| Formula | Space group | Case | Functional | Remark | Result |
|---|---|---|---|---|---|
| amorphous Al₂O₃ slab terminated by 7.2 F per nm² | - | reaction F* + MoOCl4 → MoOFCl4* (bound by one of its O in the place of that F), 1.11 nm² cell, gas at 10 Pa | transition-state theory on HSE06-D3(BJ)//r2SCAN+rVV10 | r2SCAN+rVV10 missed its lab check on sticking probabilities; includes a rearrangement of the surface; one patch of a glass that a learned potential made; the slab has a lower form; with estimated vibrations | log10 of the rate constant of the reaction from the adsorbed state in s⁻¹ (250 °C) 0.0 |
| AlHBr2 adsorbed on Al/Sc-terminated Al3Sc(111) | - | - | r2SCAN+rVV10//rev-vdW-DF2 | the same calculation in rev-vdW-DF2 missed its lab check; some starts fell apart, so it may be short-lived | adsorption energy (negative if bound) -1.99 eV; formation energy (against Al(s), HBr(g) and H2(g)) -3.66 eV |
| reaction 2 Rh(C2H4)2Cp(g) + 9 AlH3(N(CH3)3)(g) → Rh2Al9(s) + 2 CpH(g) + 9 N(CH3)3(g) + 4 C2H4(g) + 25/2 H2(g) | - | - | ωB97M-V with measured sublimation enthalpies and rev-vdW-DF2's formation energy of the solid | this method missed its lab check | reaction enthalpy at 298 K -4.43 eV |
| the gas-phase ion-pair formation e⁻ + GeOI2 → GeI2⁺ + O⁻ + e⁻ | - | - | CCSD(T)//ωB97X-D3(BJ) | not checked against measurements | thermochemical threshold energy at 0 K 11.21 eV |
| non-crystalline SiO₂ carrying 4.1 OH per nm² of surface | - | C atom (in C2H6NSi; bonded to 2 H, N and Si) of the adsorbed product of the step O-SiH(NMe2)2* → O-SiH(NMeCH2)* + HNMe2 (earlier: SiH(NMe2)3 binds at O-H and loses NMe2 as HNMe2), coverage 0.69 per nm² | PBEsol ΔSCF on r2SCAN+rVV10 geometries | its lab check passed, but had no case like this; one small patch, and a learned potential made the glass; the surface is metastable, as it has a lower form; the product may have lower forms | core-level C 1s binding energy (from the vacuum level of the adsorbate-free surface, calibrated to one measured line) 290.89 eV |
| adsorbate-free Mo(110) | - | C atom (in CH3; bonded to 3 H, and to 3 Mo of the surface) of the adsorbed product of the step InMe3 → InMe2* + Me*, coverage 0.89 per nm² | PBEsol ΔSCF on r2SCAN+rVV10 geometries | not checked against measurements; the product may have lower forms | core-level C 1s binding-energy shift (relative to C bonded to 3 H and In in gaseous InMe3, after adding the adsorbate-free surface's work function) -0.43 eV |
| hydrogenated a-SiCN containing 39 atom % H (Si₃₆N₂₂C₂₈H₅₄ supercell) | - | one N2 molecule, at one cell's bottleneck, centred 1.94 Å from the nearest atom of the undisturbed glass, closest contact N to H 2.20 Å | rev-vdW-DF2 on r2SCAN+rVV10 geometries | not checked against measurements; the glass is a bond-switching model; a lower path may be missing | barrier to permeation (highest point of the easiest path through the glass, relative to the free gas) 0.58 eV; barrier to diffusion (highest point of the easiest path through the glass, relative to the lowest site) 0.70 eV |
| chlorinated m-HfO₂(1̄11) with 9.2 Cl/nm² | - | reaction Hf(tfac)* + Cl* + Htfac(g) → Hf(tfac)2* + HCl(g) (tfac = trifluoroacetylacetonate) at a top Hf atom (originally bonded to 4 O and 3 Cl), 1.31 nm² cell | rev-vdW-DF2//r2SCAN+rVV10 | not checked against measurements; includes the strain of a crowded layer; may include a rearrangement of the surface | reaction energy of the ligand's uptake -0.26 eV |
| tetragonal (P42/nmc) Hf0.5Zr0.5O2 with Ca on 3.12% of the cation sites and compensating vacancies on 1.56% of the O sites | - | clamped to the polar phase's (111) plane at -2% biaxial strain, in its own lowest orientation, one quasi-random Zr16Hf15CaO63 cell | DFT-r2SCAN | not checked against measurements; the tetragonal cell is distorted, and is tetragonal only on average | shortest edge of the pseudocubic cell 5.095 Å; middle edge of the pseudocubic cell 5.107 Å; longest edge of the pseudocubic cell 5.154 Å |
| P21/c monoclinic phase of Hf₀.₅Zr₀.₅O₂ with Gd dopants at 6.25% of cation sites and charge-neutralizing O vacancies at 1.56% of sites | - | clamped to the polar phase's (111) plane at +3% biaxial strain, in its own lowest orientation, one quasi-random Hf15Zr15Gd2O63 cell | r2SCAN+rVV10 | not checked against measurements | shortest edge of the pseudocubic cell 5.015 Å; middle edge of the pseudocubic cell 5.171 Å; longest edge of the pseudocubic cell 5.350 Å |
| amorphous In-Zn oxide (In:Zn = 5:1) | - | O atom (neighbours Zn at 1.94 Å (which has 4 O), Zn at 2.14 Å (5 O), In at 2.16 Å (6 O), In at 2.17 Å (4 O); 3.04 Å from the defect) at an O vacancy (charge +1; the missing O was bonded to 4 In; nearest metals In at 1.9 Å, In at 2.1 Å, In at 2.4 Å, In at 2.9 Å and In at 3.7 Å) | DFT-r2SCAN | a learned potential made the glass; it may ionize in a larger cell; this form is never the stable one in HSE06 | net s spin on the atom (in its PAW sphere) 0.005 electrons; net p spin on the atom (in its PAW sphere) 0.051 electrons |
| gas-phase reaction Zr(OMe)3(OEt) → Zr(OH)(OMe)3 + C2H4 | - | - | r2SCAN-D4//PBE0-D3(BJ) | not checked against measurements | activation enthalpy at 298 K (one step) 256.9 kJ/mol |
| ZnSe | F-43m | extrinsic stacking fault on (111) | DFT-r2SCAN | - | expansion normal to the fault 0.024 Å; step in an electron's potential energy across the fault (going towards the cation face) 0.012 eV |
| interstitial O₂ in an amorphous In–Ga–Zn oxide with atomic ratio In:Ga:Zn = 3:2:1 | - | at a site beside a void where it rests at charge 0 as a triplet O2 molecule, with O bonded to no metal, and O bonded to no metal | HSE06 (relaxed in HSE06) | a learned potential made the glass; not checked against measurements, and a related check on crystals missed; one site in one model | transition level below conduction band (0/-2) 0.55 eV; transition level below conduction band (0/-1) 0.66 eV; transition level below conduction band (-1/-2) 0.44 eV |
| conversion of adsorbed Rh(CH₂CHCH₂)₂ and adsorbed oxygen into adsorbed Rh(CH₂CHCH₂)(CH₂CHCH) and adsorbed OH on Rh(211) | - | - | r2SCAN+rVV10//rev-vdW-DF2 | the same calculation in rev-vdW-DF2 missed its lab check; the slab's lower magnetic state isn't used | activation barrier from the separately adsorbed reactants 1.45 eV |
| lone Pd atom on a substrate-free pristine 1T-SnS₂ single layer | - | - | HSE06+rVV10 on r2SCAN+rVV10 geometries | not checked against measurements | barrier to pass through the sheet from where it lands 2.08 eV |
| the asymmetric 40° grain boundary (8 -5 2)/(1 -3 1) in L10 TiAl | - | - | RPBE | not checked against measurements; sensitive to the k-points | grain boundary energy 1 J/m² |
| amorphous indium gallium zinc oxide with an atomic ratio of In:Ga:Zn = 4:2:3 | - | O atom (bonded to 1 In, 2 Ga and 1 Zn; 3.43 Å from the defect) at interstitial H (charge -1; as H on metal; nearest metals Zn at 1.7 Å, Zn at 1.8 Å, In at 2.4 Å, In at 3.2 Å and Ga at 3.2 Å) | DFT-r2SCAN | not checked against measurements; a learned potential made the glass; usually not the lowest form at this charge; includes a lasting rearrangement of the glass; without the cell's charged background, about 0.2 eV higher per unit of positive charge; with the core hole its sign may differ | initial-state O 1s binding-energy shift (relative to its element's mean in the defect-free film) 1.06 eV; initial-state O 1s binding-energy shift (relative to the same atom without the defect) 0.00 eV |
| Ir | Fm3̄m, no. 225 | vacancy-assisted Mo migration, on Ir's site, paired with a vacancy of Ir | DFT-r2SCAN | - | Bader charge of Mo (in the lowest state) 1.22 e; magnetic moment of Mo (in the lowest state) 0.0 μB; relaxation volume (in the lowest state) -4.2 Å³; shortest Mo-Ir distance (in the lowest state) 2.70 Å |
| Si vacancy on Ni/Si-terminated fluorite NiSi2(331) | - | ideal cut, lowest-energy termination | DFT-r2SCAN | not checked against measurements; this ideal face wouldn't be stable in equilibrium | Vineyard attempt frequency (across [-110]) 69 THz; magnitude of the saddle's imaginary frequency (across [-110]) 2.9 THz |
| P4mm PbTiO₃(001) ferroelectric capacitor with SrO-terminated SrRuO₃(001) top and bottom electrodes in short circuit | - | 21 cation planes thick, ending in TiO2, cubic perovskite SrRuO3 strained to fit the film, abrupt single-domain model | spin-polarized r2SCAN+rVV10 on geometries relaxed without spin | the same calculation in HSE06 missed its lab check; sensitive to spin; carriers spilled into the film in r2SCAN+rVV10, so barriers and fields reflect a pinned band edge, not the interface | electron barrier (interface that the polarization points away from) 1.35 eV; electron barrier (interface that the polarization points toward) -0.20 eV; hole barrier (interface that the polarization points away from) 0.59 eV; hole barrier (interface that the polarization points toward) 2.14 eV |
| first intermediate in the aqueous cleavage of the Si-H bond of Si(SiH3)(NH2)(OH)-H (a cluster model of silicon with nitrogen) by F⁻ | - | 3 further explicit waters, etchant at 1 mol/L, associative path; at this point: adduct | ωB97M-V/SMD//B3LYP-D4 | - | Si-H Wiberg bond order (bond to the leaving group) 0.86; intrinsic atomic orbital charge on the central Si 1.21 e; intrinsic atomic orbital charge on the leaving H -0.22 e; Si-F Wiberg bond order (new bond) 0.37 |
| low-density amorphous structure of InGaZnO₄ at 4.75 grams per cubic centimetre | - | O atom (bonded to 1 Ga and 2 Zn; 2.95 Å from the defect) at interstitial H (charge +1; as a hydroxyl; nearest metals Ga at 2.4 Å, Ga at 2.6 Å, Zn at 2.7 Å, Zn at 2.9 Å and In at 3.2 Å) | LAK on r2SCAN geometries | such values missed their lab check; a learned potential made the glass | quadrupole coupling C_Q of ¹⁷O 4.97 MHz |
| SiHBr(ads) → SiH(ads) + Br(ads) on Si-terminated tetragonal WSi₂(112) | - | - | rev-vdW-DF2 | this method missed its lab check; the surface itself rearranges | activation barrier from the adsorbed reactant 0.13 eV |